- otherwise H-covered Si(110), reaction I* + H* → HI(g) (recombinative desorption) at two bonded surface atoms (Si-I and Ge-H), 1.25 nm² cell: HSE06-D3(BJ)//r2SCAN+rVV10 with a CCSD(T) cluster correction (remark: r2SCAN+rVV10 missed its lab check on barriers; the saddle may be that of another motion) activation barrier 2.67 eV, reverse barrier (from the adsorbed products) 0.03 eV, overall barrier (largest rise from any state to a later one, desorption included) 2.84 eV
- MgZn7Se8 in #216, As atom occupying a Se lattice site (As_Se), ordered alloy, 16e Wyckoff site, 4-fold Zn coordination, average bond length 2.47 Å: DD-RSH-CAM (remark: a charge may not be stable; this method missed its lab check on levels) emission width at 300 K (electron capture at charge 0) 0.38 eV
- CH3CH2O adsorbed on Ru(0001) precovered with 5.9 Cl per nm², 1.02 nm² cell: rev-vdW-DF2 (remark: this method missed its lab check on clean surfaces) formation energy (against CH4(g), H2O(g) and H2(g)) 1.15 eV, change in adsorption energy from the clean surface (positive if weaker) 0.44 eV
- TaN in P-62m, He migration by the interstitial mechanism, in the fastest direction, along [001], under 1 bar of He, as if the solution stayed dilute and no compound formed: r2SCAN + harmonic transition-state theory (remark: not checked against measurements) log10 of the permeability in atoms/(m s) (100 °C) -54.2, log10 of the permeability in atoms/(m s) (400 °C) -23.0, log10 of the permeability in atoms/(m s) (800 °C) -8.6
- α-quartz SiO2 in P3221, C on Si's site next to Zr on Si's site, charge -1, spin 1/2, about C1 symmetry, nucleus: Si with 4 O at 1.60 to 1.62 Å, 2.54 Å from the atom with the most spin: DD-PBE0 on HSE06 geometries (remark: a lower, rearranged state exists; the isotropic part lacks core polarization) isotropic ²⁹Si hyperfine coupling a -21.4 MHz, axial ²⁹Si hyperfine coupling b (A∥ = a + 2b) -2.02 MHz
- RuCl2(CO)3* → RuCl(CO)3* + Cl* on Ru/Si-terminated CsCl-type RuSi(110) with 14.4 Si/nm² preadsorbed, periodic surface cell of 0.97 square nanometres: harmonic transition-state theory on r2SCAN+rVV10//rev-vdW-DF2 (remark: the same calculation in rev-vdW-DF2 missed its lab check on clean surfaces' barriers; the surface itself rearranges; may be too fast, as any rise to the separated fragments isn't counted) log10 of the forward rate constant in s⁻¹ (200 °C) 5.9, log10 of the forward rate constant in s⁻¹ (300 °C) 7.1, log10 of the forward rate constant in s⁻¹ (400 °C) 8.0, log10 of the reaction probability per collision from the gas (300 °C) 0.0
- uncoated wurtzite-phase ZnO (10-10), ordered monolayer of the thiol C11H22S (R-SH → RS* + H*, R = undec-10-enyl, H* on a surface anion), packing density 3.98 molecules/nm², 2 per supercell: r2SCAN+rVV10 on rev-vdW-DF2 geometries (remark: not checked against measurements) reaction energy per molecule (from the uncoated surface and the gas, negative if favourable) -2.81 eV
- hydroxylated monoclinic ZrO2(-111), with 4.5 bridging OH per nm², N atom (in C7H10NZr; bonded to 2 C and Zr, and to Zr of the surface) of the adsorbed product of the step O-Zr(C5H5)(NMe2)2* → O-Zr(C5H5)(NMeCH2)* + HNMe2 (earlier: ZrCp(NMe2)3 binds at O-H and loses NMe2 as HNMe2), coverage 0.75 per nm²: r2SCAN ΔSCF on r2SCAN+rVV10 geometries (remark: not checked against measurements; the product may have lower forms) core-level N 1s binding-energy shift (relative to N bonded to 2 C and Zr in gaseous ZrCp(NMe2)3, a mean over 3 such atoms) -0.56 eV, initial-state part of the N 1s shift (relative to N bonded to 2 C and Zr in gaseous ZrCp(NMe2)3, a mean over 3 such atoms) 0.57 eV, final-state (screening) part of the N 1s shift (relative to N bonded to 2 C and Zr in gaseous ZrCp(NMe2)3, a mean over 3 such atoms) -1.13 eV
- short-circuited TiN(111)/Pca2_1-HfO2(001)/TiN(111) heterostructure with each electrode terminated by its Ti plane, 8 cation planes thick, rock-salt TiN strained to fit the film, abrupt single-domain model, polarization counted from cubic fluorite, with 1/2 F added for each outermost cation at its top interface, polarized away from the top interface, planes counted from the interface that the polarization points away from: r2SCAN+rVV10 (remark: not checked against measurements) density of states at the Fermi level in cation plane 1 0.088 per eV per cation, density of states at the Fermi level in cation plane 2 0.0077 per eV per cation, density of states at the Fermi level in cation plane 3 0.00032 per eV per cation, density of states at the Fermi level in cation plane 4 4e-05 per eV per cation, density of states at the Fermi level in cation plane 5 0.00010 per eV per cation, density of states at the Fermi level in cation plane 6 0.0013 per eV per cation
- clean Ir(111), band of the antisymmetric Pt-C stretch of CH3 bonded to Pt (2 modes per cell) at the reacting site after the step Pt(MeCp)Me3 → C9H15Pt* + H* (Pt(MeCp)Me3 dissociates at a C-H bond of the ring's methyl), slab model with a cell area of 1.0 nm²: r2SCAN+rVV10 (remark: the product may have lower forms) mean length of the stretching bonds 2.047 Å, Cartesian force constant between the bond's two atoms (along the bond) 10.7 eV/Å²
- wurtzite AlN in P63mc, Hf on Al's site next to Mg on Al's site, charge -1, spin 1/2, about Cs symmetry, nucleus: Al with 4 N at 1.87 to 1.91 Å, 3.25 Å from the atom with the most spin: HSE06 hybrid DFT quadrupole coupling eQVzz/h of ²⁷Al 3.30 MHz, field-gradient asymmetry η 0.24, net spin on the atom (in its Voronoi cell) 0.011 electrons, net s spin on the atom (in its PAW sphere) 0.004 electrons, net p spin on the atom (in its PAW sphere) 0.004 electrons, net d spin on the atom (in its PAW sphere) 0.001 electrons
- B_Ni substitutional defect in amorphous Ni55W45, mean of the per-site values: PBEsol on r2SCAN geometries (remark: the same calculation in r2SCAN missed its lab check; a learned potential made the glass; some hops differ from the host atom's; only 2 sites gave a value; sites were chosen for an easy hop of the host's atom) activation energy of the vacancy hop relative to Ni's own (barrier difference less binding) -0.51 eV
- fluorinated monoclinic HfO2(-111), with 18.3 F per nm², surface F atom (bonded to 2 Hf; 3.1 Å below the adsorbate-free surface's top heavy atom) beside intact adsorbed SiMe3(OMe), coverage 0.76 per nm²: r2SCAN on r2SCAN+rVV10 geometries (remark: the surface is metastable, as it has a lower form; a bond of the surface opens) Bader charge of F (ground state) -0.76 e, Bader charge of F (with the core hole, counting its charge) -0.03 e
- amorphous oxide with a metal composition of In:Ga:Zn = 2:3:1, O atom (bonded to 2 In and 1 Ga at 1.84 to 2.20 Å), quenched structure 5, no defects: HSE06 on r2SCAN geometries (remark: such values missed their lab check; a learned potential made the glass) quadrupole coupling C_Q of ¹⁷O 5.43 MHz
- rutile SnO2, C atom occupying an O lattice site (C_O), spin state with total moment 0 μB for defect charge 0 and 1 μB for defect charge -1: HISS (remark: one charge is never the lowest (negative U); a lower electronic state was found; such values missed their lab check) relaxation energy (charge 0, from the geometry of charge -1) 0.91 eV, Huang Rhys factor (charge 0, from the geometry of charge -1) 21, effective phonon energy (charge 0, along the 0/-1 configuration coordinate) 35 meV, relaxation energy (charge -1, from the geometry of charge 0) 0.91 eV, Huang Rhys factor (charge -1, from the geometry of charge 0) 21, effective phonon energy (charge -1, along the 0/-1 configuration coordinate) 37 meV
- Si2CN4 in #41, Gd atom occupying a C lattice site (Gd_C): r2SCAN meta-GGA distance from the Gd atom to its nearest neighbour, N (charge +3) 2.36 Å, displacement of the Gd atom from the lattice site (charge +3) 2.24 Å, distance from the Gd atom to its nearest neighbour, N (charge +2) 2.21 Å, displacement of the Gd atom from the lattice site (charge +2) 2.45 Å, distance from the Gd atom to its nearest neighbour, N (charge +1) 2.17 Å, displacement of the Gd atom from the lattice site (charge +1) 2.33 Å